## rhombohedral ordered In₀.₅Al₁.₅O₃ [R3], (0001) biaxial strain, ε_∥ = +2.4%, ε_⊥ = 0
MACE-MPA-0 (machine-learned potential) results
strain energy: 17.74 meV atom⁻¹
⟨σ_∥⟩ (tension positive): 11.46 GPa

## rhombohedral ZrMoC₂ [R-3m], -3.6% [0001] uniaxial strain
CHGNet 0.3.0 (machine-learned potential) results
strain energy: 7.104 meV atom⁻¹
uniaxial stress (tension positive): -5.227 GPa

## W2Mo2S3Se5 [P3m1], -0.8% biaxial strain in the (0001) plane
GFN1-xTB (tight binding) results
strain energy: 1.422 meV atom⁻¹
⟨σ_∥⟩ (tension positive): -1.562 GPa

## KLaSn2O6 [I-42m], -2.25% biaxial strain in the (001) plane
PBEsol results
strain energy: 12.49 meV atom⁻¹
⟨σ_∥⟩ (tension positive): -6.658 GPa